{"formula": "Sn6STe5", "sg": "P-3m1", "xc": "SG4", "lowest q = 0 optical phonon frequency ν_opt (minus sign if imaginary) [cm-1]": 27.86}
{"formula": "Cd5ZnSSe5", "sg": "R3", "case": "(0001) biaxial strain, ε = -1%", "xc": "Stillinger-Weber (force field)", "lowest q = 0 optical phonon frequency ν_opt (minus sign if imaginary) [cm-1]": 78.44}
{"formula": "GaAlAsSb", "sg": "Pmc2_1", "case": "(100) biaxial strain, ε = +0.5%", "xc": "PBEsol", "lowest q = 0 optical phonon frequency ν_opt (minus sign if imaginary) [cm-1]": 46.42}
{"formula": "Au2HgPbTe4", "sg": "I-42m", "xc": "PBEsol", "lowest q = 0 optical phonon frequency ν_opt (minus sign if imaginary) [cm-1]": 23.88}
{"formula": "CsRb2K2H5", "sg": "C2/m", "xc": "r²SCAN", "lowest q = 0 optical phonon frequency ν_opt (minus sign if imaginary) [cm-1]": 45.37}
{"formula": "NbIrSi", "sg": "F-43m", "xc": "PBE0+SOC", "lowest q = 0 optical phonon frequency ν_opt (minus sign if imaginary) [cm-1]": 239.0}
{"formula": "CuZr2", "sg": "C2/m", "xc": "PET-MAD-S 1.6 (machine-learned potential)", "lowest q = 0 optical phonon frequency ν_opt (minus sign if imaginary) [cm-1]": 84.75}
{"formula": "InAlPAs", "sg": "Pmm2", "case": "+1% biaxial strain in the (001) plane", "xc": "r²SCAN", "lowest q = 0 optical phonon frequency ν_opt (minus sign if imaginary) [cm-1]": 86.81, "lattice thermal conductivity at 300 K, averaged over x, y and z [W/m·K]": 30.35, "Tr(κL)/3 at 300 K with zero isotopic mass variance [W/m·K]": 30.45}